compound	symmetry	theory	result
HgIn2GaSnP5	C2	r2SCAN+rVV10	hydrogenic donor ionization energy ED 4.5 meV; effective donor Bohr radius aD 112.8 Å; static dielectric constant for point-charge screening 14.3
indium tantalate	Cmmm	DFT (LDA)	hydrogenic donor ionization energy ED 11.1 meV; effective donor Bohr radius aD 17.6 Å; hydrogenic acceptor binding energy 37.4 meV; orbit radius of an acceptor-bound hole in the hydrogenic model 5.1 Å; static dielectric constant for point-charge screening 39.4
silicon disulfide	P42/nmc	DFT-PBEsol	hydrogenic donor ionization energy ED 169.0 meV; effective donor Bohr radius aD 5.9 Å; static dielectric constant for point-charge screening 7.3
MgZn2As2	P-3m1	DFT (r2SCAN)	hydrogenic donor ionization energy ED 3.5 meV; effective donor Bohr radius aD 70.6 Å; static dielectric constant for point-charge screening 28.7
CaMg2Zr3N6	P-3m1	DFT (r2SCAN)	hydrogenic donor ionization energy ED 2.7 meV; effective donor Bohr radius aD 51.8 Å; static dielectric constant for point-charge screening 51.1
Zn5S3F4	C2221	r2SCAN+rVV10	hydrogenic donor ionization energy ED 47.7 meV; effective donor Bohr radius aD 15.5 Å; static dielectric constant for point-charge screening 9.8
beta-cadmium indium selenide	I-4	r2SCAN+rVV10	hydrogenic donor ionization energy ED 20.2 meV; effective donor Bohr radius aD 35.2 Å; static dielectric constant for point-charge screening 10.1
Pb2YTaO6	C2/c	DFT (r2SCAN)	hydrogenic donor ionization energy ED 1.5 meV; effective donor Bohr radius aD 68.0 Å; static dielectric constant for point-charge screening 73.4
Mg2TaN3	C2/c	DFT (r2SCAN)	hydrogenic donor ionization energy ED 44.3 meV; effective donor Bohr radius aD 9.8 Å; static dielectric constant for point-charge screening 17.4
ZnIn2Se4	Fd-3m	DFT (r2SCAN)	hydrogenic donor ionization energy ED 4.6 meV; effective donor Bohr radius aD 104.2 Å; static dielectric constant for point-charge screening 15.1
Rb2Si4O9	P63/m	DFT (r2SCAN)	hydrogenic donor ionization energy ED 193.48 meV; effective donor Bohr radius aD 5.9 Å; static dielectric constant for point-charge screening 6.6
Cd5Be2O7	C2	DFT (r2SCAN)	hydrogenic donor ionization energy ED 26.3 meV; effective donor Bohr radius aD 25.0 Å; static dielectric constant for point-charge screening 10.9
SnS	Pca21	r2SCAN+rVV10	hydrogenic donor ionization energy ED 14.4 meV; effective donor Bohr radius aD 23.2 Å; static dielectric constant for point-charge screening 20.7
BaSrGeO4	P212121	DFT (r2SCAN)	hydrogenic donor ionization energy ED 37.9 meV; effective donor Bohr radius aD 12.4 Å; static dielectric constant for point-charge screening 15.6
CaMgSe2	Fd-3m	r2SCAN+rVV10	hydrogenic donor ionization energy ED 42.8 meV; effective donor Bohr radius aD 12.8 Å; static dielectric constant for point-charge screening 13.1
Y2Ge3Te6	C2/m	r2SCAN+rVV10	hydrogenic donor ionization energy ED 2.3 meV; effective donor Bohr radius aD 70.7 Å; static dielectric constant for point-charge screening 43.2